Calculations on gaseous SnMe3(OSiH3)⁻ (doublet, anion of: trimethyl(siloxo)tin) with ωB97X-D3(BJ) (remark: the ion is at best metastable) yield a maximum C-Sn-O angle of 166 deg.
Calculations on gaseous SnMe3(OMe)⁻ (doublet, anion of: methoxotrimethyltin) with ωB97X-D3(BJ) (remark: the ion is at best metastable) yield a maximum C-Sn-O angle of 168 deg.